Hf substituting for one Mo atom in the first layer of the Mo(111) surface
functional: rev-vdW-DF2
remark: this method missed its lab check on pure metals
reaction energy ΔE for host + Hf(s) → Hf-substituted host + Mo(s): -0.85 eV
energy change on moving the impurity to this site from an equivalent site 5.2 Å below the surface: -0.69 eV

La(iPr-guan)3(s), C2/c molecular solid, 4 f.u. in each primitive cell, hypothetical packing borrowed from the analogous neodymium compound
functional: rev-vdW-DF2
ρ: 1.261 g/cm³
lattice constant along the unique axis: 12.713 Å

layered hexagonal (held flat) AlN with Sr on 8.33% of the cation sites and Si on 8.33% of the cation sites, stress-free, one quasi-random Al40Sr4Si4N48 cell
functional: PBEsol
remark: the same calculation in HSE06 missed its lab check
computed electronic band gap (counting any defect levels): 2.6 eV

Ru substituting for Se in free-standing monolayer 2H-MoSe2
functional: r2SCAN+rVV10
remark: a lower bound, as the guest's own compounds aren't counted; not checked against measurements
E_form (neutral, Mo-rich, hcp Ru reservoir): 3.58 eV
E_form (neutral, Se-rich, hcp Ru reservoir): 4.61 eV

interstitial O near the amorphous-SiO2-on-amorphous-InGaZnO4 interface (model 2), 6.3 Å into the amorphous InGaZnO4 from interface 2, bonded to 1 Ga + 1 In + 1 Zn at charge +2, bonded to 1 Ga + 1 In + 1 Zn at charge -2, Fermi level at the VBM of amorphous InGaZnO4, against O2 molecules
functional: HSE06
remark: one site in one model; the defect moves or rebonds away from this site; not converged with the cell's size; its depth differs with its charge; not checked against measurements
defect formation energy in charge state -2: 4.56 eV

gaseous Ru(allyl)I(CO)3, name: (allyl)tricarbonyliodoruthenium
functional: binary-encounter-Bethe (BEB) theory on G0W0 levels//ωB97X-D3(BJ)
remark: not checked against measurements
total electron-impact ionization cross section at 10 eV: 0.930 Å²
total electron-impact ionization cross section at 12 eV: 2.97 Å²
total electron-impact ionization cross section at 15 eV: 6.10 Å²
total electron-impact ionization cross section at 20 eV: 11.7 Å²
total electron-impact ionization cross section at 30 eV: 20.2 Å²
total electron-impact ionization cross section at 50 eV: 26.8 Å²

HfO2 (hafnia) (space group Pca2_1), complex of Al incorporated on the Hf sublattice and Ta incorporated on the Hf sublattice, ground-state configuration in each charge state
functional: HSE06
remark: not checked against measurements
minimum principal component of the elastic dipole tensor for q = 0 (positive = expansive): -14.2 eV
intermediate principal elastic dipole component, charge 0 (sign convention: positive = expansive): -11.6 eV
maximum eigenvalue of the elastic dipole tensor Pij for q = 0 (positive = expansive): -0.8 eV

hydroxyl-covered (0001) face of hexagonal La2O3 with an areal density of 10.0 OH nm⁻², reaction O-H* + O-ZrCl3* → (O)2ZrCl2* + HCl (later ligand exchange; following O-H* + ZrCl4 → O-ZrCl3* + HCl; the grafted Zr is bonded to one O and two OH of the surface), 1.20 nm² slab cell
functional: transition-state theory on r2SCAN+rVV10
remark: this method missed its lab check on barriers; a lower path may exist; may be largely strain; other bonds change too; the products lie above the transition state
lg(k/s⁻¹) at 100 °C: -10.6
lg(k/s⁻¹) at 200 °C: -5.5
lg(k/s⁻¹) at 300 °C: -2.2
lg(k/s⁻¹) at 400 °C: 0.2

the gas-phase oxidative addition PtCl2(CO)2 + Cl2 → PtCl4(CO)2
functional: transition-state theory with Eckart tunneling on ωB97M-V//ωB97X-D3(BJ)
remark: this method missed its lab check on rates; spin-contaminated; may be far slower at low pressure
log10 k at 100 °C (high-pressure limit, k in cm³ molecule⁻¹ s⁻¹): -43.1
log10 k at 200 °C (high-pressure limit, k in cm³ molecule⁻¹ s⁻¹): -36.8
log10 k at 300 °C (high-pressure limit, k in cm³ molecule⁻¹ s⁻¹): -32.7
log10 k at 400 °C (high-pressure limit, k in cm³ molecule⁻¹ s⁻¹): -29.8

transition state of the gas-phase ligand exchange MoH2(EtCp)2 + SiH2Cl2 → MoH(EtCp)2Cl + SiH3Cl, along the singlet reaction coordinate
functional: ωB97X-D3(BJ)
magnitude of the imaginary wavenumber: 234 cm⁻¹
total Hirshfeld charge of the reactant 1 fragment: 0.53 e

B–O scission by aqueous F⁻ in borosilicate glass modeled as the B(OH)2–OSi(OH)3 cluster, plus 2 explicit H2O, etchant conc. 1 M, proceeding associatively
functional: DLPNO-CCSD(T)/CBS//B3LYP-D4 plus ωB97M-V/SMD solvation
remark: this method missed its lab check
G_rel of the reactant complex (RC) at 25 °C, with the infinitely separated reactants set to zero: -6.1 kJ/mol
Gibbs free energy of the first transition state (B-F bond formation) relative to the separated reactants at 25 °C: 22.6 kJ/mol
free energy ΔG of the reaction intermediate referenced to infinitely separated reactants (adduct, 25 °C): -14.0 kJ/mol
ΔG_TS2 relative to the free reactants (B-O breaking, T = 25 °C): 59.8 kJ/mol
Gibbs free energy of the product complex relative to the separated reactants at 25 °C: -8.6 kJ/mol

a-In–Ga–Zn–O with cation ratio In:Ga:Zn = 2:1:2, O atom (bonded to 2 In and 1 Ga; 3.57 Å from the defect) at interstitial H (charge +1; as a hydroxyl; nearest metals In at 2.5 Å, In at 2.5 Å, In at 2.7 Å, Zn at 3.0 Å and In at 3.3 Å)
functional: r2SCAN
remark: not checked against measurements; a learned potential made the glass; without the cell's charged background, about 0.2 eV higher per unit of positive charge; with the core hole its sign may differ
initial-state contribution to the O 1s binding energy shift from the average over O atoms in the defect-free film: 0.09 eV
change in the atom's initial-state O 1s binding energy on introducing the defect: 0.10 eV

AuAl2 (purple gold) (space group Fm-3m), suspended (111)-oriented film, 0.35 nm in thickness,, slab of 3 atomic layers cleaved to leave Al 0.87 Å above the underlying Au plane on each face
functional: RPBE on rescaled r2SCAN geometries
density of states at the Fermi level: 0.398 states/(eV atom)

fluorinated wurtzite ZnO(10-10) (F coverage 11.9 nm⁻²), surface Zn atom (bonded to O and 2 F, and to O of the adsorbate; 0.9 Å below the adsorbate-free surface's top heavy atom) beside intact adsorbed MeOH, surface coverage 0.75 nm⁻²
functional: r2SCAN on r2SCAN+rVV10 geometries
remark: the surface is metastable, as it has a lower form
atoms-in-molecules (AIM) charge on Zn in the ground state: 1.41 e
net Bader charge of the core-ionized zinc atom, core-hole charge included: 2.02 e

amorphous SiOC (9 at.% C, no H, modeled as Si42C10O64), reaction Si-C + HBr → Si-Br + H-C of one molecule with one Si-C bond, at one 1.97 Å bond picked for a low transition state, with the attacked Si bonded to 2 O and 2 C, and the leaving C to 4 Si at angles of 84°, 104° and 129° to the bond, at the transition state
functional: r2SCAN+rVV10
remark: the glass is a bond-switching model
imaginary frequency ν‡ with the rest of the glass network frozen: 143 cm⁻¹
Si–C distance (attacked atom to leaving atom): 2.34 Å
distance of the molecule's bromine atom from the attacked silicon atom: 2.95 Å
distance between the attacking molecule's bromine and the transferring hydrogen: 1.96 Å
interatomic distance between the departing C and the migrating H: 1.26 Å

transfer of one hydrogen atom from adsorbed Mo(NH3)(PF3)4 to the Mo/N-terminated β-Mo2N(001) surface to leave adsorbed Mo(NH2)(PF3)4
functional: harmonic transition-state theory on r2SCAN+rVV10//rev-vdW-DF2
remark: the same calculation in rev-vdW-DF2 missed its lab check on barriers
base-10 logarithm of the forward reaction rate constant in s⁻¹ at 200 °C: 7.3
base-10 logarithm of the forward reaction rate constant in s⁻¹ at 300 °C: 8.2
base-10 logarithm of the forward reaction rate constant in s⁻¹ at 400 °C: 8.8
common logarithm of the rate constant of the back reaction in s⁻¹ per site, at 300 °C and unit coverages: -9.2

ordered Hf0.5Zr0.5O2 (space group Pc), complex of Ti incorporated on the Hf sublattice and Y incorporated on the Hf sublattice, polar orthorhombic phase, Hf and Zr in alternate (001) planes, charge 0, spin 1/2, about C1 symmetry, nucleus: O with 2 Hf at 2.06 to 2.13 Å and 1 Zr at 2.18 Å, 2.7 Å from the atom with the most spin
functional: DD-PBE0 on HSE06 geometries
remark: a lower, rearranged state exists
¹⁷O Fermi contact term: -6.04 MHz
A_dip(¹⁷O) (A∥ = A_iso + 2A_dip): -6.79 MHz
¹⁷O quadrupole coupling constant: 0.96 MHz
N↑ − N↓ in the atom's Voronoi cell: 0.038 electrons

amorphous Ga-Zn oxide (Ga:Zn = 2:1), O atom (neighbours Ga at 1.83 Å (which has 4 O), Ga at 1.91 Å (4 O), Zn at 1.93 Å (4 O)), defect-free, quenched sample 2, 1 eV broadening, energy scale calibrated to ZnO's measured peak
functional: r2SCAN with a full core hole
remark: such values missed their lab check; a learned potential made the glass
O K-edge absorption onset at a cross section of 0.25 Mb: 532.54 eV
O K-edge absorption centroid position in the 528–548 eV window: 538.58 eV
1st peak energy in O K-XANES (of 3 peaks): 535.2 eV
energy position of oxygen K-edge XANES peak 2 of 3: 537.9 eV
O K-edge XANES peak position (peak 3 of 3): 540.5 eV

O3* on C2H5-precovered Ru(0001), 4.9 C2H5 nm⁻², simulation cell of 1.02 nm² in the surface plane
functional: r2SCAN+rVV10//rev-vdW-DF2
remark: the same calculation in rev-vdW-DF2 missed its lab check on clean surfaces; includes a transfer of charge that depends on the cell, and is probably overstated; an adsorbed state may be short-lived; only a state on top of the layer, and a chemisorbed one may have been missed; it may split as it lands; the layer has a lower arrangement that the search missed; the search may have missed a lower arrangement of the layer
surface binding energy of the adsorbate, Eb (negative if bound): -1.26 eV

a-In–Ga–Zn–O with cation ratio In:Ga:Zn = 1:2:1, 18 Zn atoms, non-defective cell, melt-quench realization 7
functional: r2SCAN
remark: not checked against measurements; a learned potential made the glass
mean initial-state Zn 1s BE shift of the 15 atoms with 4 O nearest neighbors (vs. the overall Zn mean): 0.06 eV

H–Si(100)(2×1) with one Si–H bond per dimer atom, Co atom (in C2HCoO2; bonded to H and 2 C, and to 3 Si of the surface) of the adsorbed product of the step Si-H* + CoCp(CO)2 → Si-Co(CO)2* + CpH, surface coverage 0.85 nm⁻²
functional: r2SCAN ΔSCF on r2SCAN+rVV10 geometries
remark: its lab check passed, but had no case like this; its calibration, in a metal, may not carry over; the product may have lower forms; less sure for a transition metal in a compound
BE(Co 2p3/2) relative to E_vac of the surface prior to adsorption (single-line experimental calibration): 784.22 eV

clean GaN(10-10) surface, reaction NH3(g) → NH2* + H* (dissociative adsorption; NH2 goes to the B atom and H to the N atom) at two bonded surface atoms (bare B and bare N), 1.32 nm² slab cell
functional: HSE06-D3(BJ)//r2SCAN+rVV10
remark: r2SCAN+rVV10 missed its lab check on barriers; a higher saddle may lie on the way
ETS relative to separated reactants: 0.03 eV
reverse activation barrier Ea(rev): 1.30 eV

amorphous In2O3 (a-In2O3), O atom (bonded to 4 In; 3.64 Å from the defect) at interstitial H (charge -1; as a hydroxyl; nearest metals In at 2.4 Å, In at 2.5 Å, In at 2.7 Å, In at 2.9 Å and In at 2.9 Å)
functional: r2SCAN
remark: such values missed their lab check; a learned potential made the glass; it may ionize in a larger cell; metals trap two of the electrons, and in HSE06 such forms are almost never as stable as charge +1; includes a lasting rearrangement of the glass
¹⁷O quadrupole coupling constant (C_Q): 1.40 MHz
electric-field-gradient (EFG) asymmetry η: 0.53

Ti_ad on free-standing ML TiS3
functional: r2SCAN+rVV10 + SOC
remark: depends on the cell's size; the same atoms are lower as another defect; such values missed their lab check
(+1/0) charge transition level above the VBM: 0.22 eV
(+1/0) charge transition level below the CBM: 0.30 eV
(+1/0) charge transition level relative to the vacuum level: -5.37 eV